Calculated properties

We ran r2SCAN+rVV10 on a (010)-oriented Sc₆Cu₂O surface in P2₁/c and found that its workfunction is 2.86 eV. When ordered Sn₀.₂₅Ge₀.₅Si₀.₂₅ in Pna2₁ is calculated with r²SCAN, the magnetic moment is 0.00 μB/atom. When OsInGa₂ in P4₂/mnm is calculated with r2SCAN+rVV10, the rigidity modulus is 71 GPa and the tensile modulus is 179 GPa. We ran r²SCAN on a (001)-oriented K₂NaSrCaY₃Mn₄O₁₆ surface in P1̄ and found that its surface energy per unit area is 0.31 J/m². We ran r²SCAN on Pb₃O₂(OH)₂ in R3c and found that its absolute CBM offset between spin channels is 0.00 eV, its energy of the next band above the CBM at the same k-point, relative to the CBM is 0.97 eV, its closest approach in energy of the top valence band to the next lower band around the VBM is 0.00 eV, its smallest principal effective mass of holes is 2.82 mₑ, its hole effective mass in the heaviest direction is 9.14 mₑ and its splitting between the spin-up and spin-down valence band maxima is 0.00 eV. When rock-salt RaO is calculated with HSE06 with spin-orbit coupling where it matters, at 300 K, the density of states effective mass for electrons mde with the HSE06 hybrid functional is 1.14 mₑ. We ran r²SCAN on Cs₂Na₃WAs₃Se in P2₁/c and found that its volume per atom is 32.7 Å³ per atom. We ran GGA-PBEsol on SrMgCdP₂ in C2/m and found that its compression modulus is 59 GPa. When ordered Sr₀.₂Ca₀.₈O in I4/m is calculated with r²SCAN, the ΔHf is -3.15 eV atom⁻¹. We ran r²SCAN on a neutral Bi vacancy in BiTaO4 in Pnna (Bi-rich) and found that its E_f is 6.84 eV. When a (101̄2)-oriented NiAs₂O₆ surface in P3̄1m is calculated with r²SCAN, the surface energy per unit area is 0.91 J/m². We ran r²SCAN on the (001) surface of Li3Zn4SbS8 in P-4 and found that its surface energy per unit area is 0.52 J/m². We ran r²SCAN on CsIr₈Zn₂Al₄As₂ in P4/mmm and found that its compression modulus is 96 GPa. When pyrochlore Gd₂Zr₂O₇ is calculated with HSE, the computed Eg^dir is 4.71 eV and the computed Eg^SOC is 4.59 eV. When KNb₁₂C₈Se₈ in P6₃/mmc is calculated with r²SCAN, the magnetic moment is 0.00 μB/atom. We ran HSE on TaAlSi in Fdd2 and found that its computed band gap Eg is 0.00 eV. We ran r2SCAN+rVV10 on a (102)-oriented ZnBeTe₂ surface in I4̄2d and found that its surface energy per unit area is 0.50 J/m². When ScSbO4 in I41md is calculated with r²SCAN, the rigidity modulus is 95 GPa and the tensile modulus is 245 GPa. When NiCu₁₂Ga₃ in Im3̄m is calculated with r²SCAN, the rigidity modulus is 44 GPa and the tensile modulus is 120 GPa. We ran r²SCAN on NbCrC in P4/nmm and found that its magnetic moment is 0.00 μB/atom. We ran PET-OMat corrected by r2SCAN, by classical dynamics on Tm₃Bi₁₃O₂₄ in P1 (remark: from a line fitted to a curved Arrhenius plot) and found that its activation energy for O diffusion with 2% O vacancies from MD with a DFT-corrected potential is 0.63 eV. We ran r2SCAN+rVV10 on the (001) surface of Cs2NaSiSe in P-42m and found that its ionization potential (semilocal DFT) is 1.77 eV and its semilocal EA is 0.06 eV. When Hf₂ZnN in Cmcm is calculated with r²SCAN, the crystal density is 12.13 g/cm^3, the energy relative to the most stable decomposition products is 40 meV/atom, the atomisation energy per atom is 5.89 eV atom⁻¹ and the DOS(EF) is 0.39 per eV per atom. When Na2Ta3B8 in R-3m is calculated with r2SCAN, for its lowest face, the specific surface energy is 0.49 J/m² and the work function is 3.67 eV. When the neutral strontium vacancy in Sr₂ThSi₄O₁₂ in P4/nbm (Sr-rich) is calculated with GGA-PBEsol, the E_f is 9.69 eV. We ran a fit to the RPA's screening (on r2SCAN's bands) on BaPbS₂ in Amm2 and found that its screening wavenumber is 1.20 Å⁻¹. We ran vdW-DF-cx on BiPdTe in P3m1 and found that its magnetic moment is 0.00 μB/atom. We ran r2SCAN+rVV10 on Mg17OsS18 in Pmmm and found that its crystal density is 3.16 g/cm^3, its energy relative to the most stable decomposition products is 67 meV/atom and its atomisation energy per atom is 4.19 eV atom⁻¹. We ran r²SCAN on Ti₃Co₂BeO in Fd3̄m and found that its ΔHf is -1.05 eV atom⁻¹. We ran HSE on MgVO₂ in P4/m and found that its volume per atom is 9.6 Å³ per atom. We ran r²SCAN on PdZr₈P₄Se₈ in R3m and found that its crystal density is 5.65 g/cm^3, its energy relative to the most stable decomposition products is 49 meV/atom, its atomisation energy per atom is 5.44 eV atom⁻¹ and its DOS(EF) is 0.33 per eV per atom. We ran derived from HSE06, and from the study of a defect (r2SCAN+rVV10, against HSE06's band edges) on a potassium atom occupying a barium lattice site in BaLaHOF₂ in P4/nmm and found that its energy distance of the dopant acceptor level from the valence or conduction band edge, whichever is closer is 1.67 eV.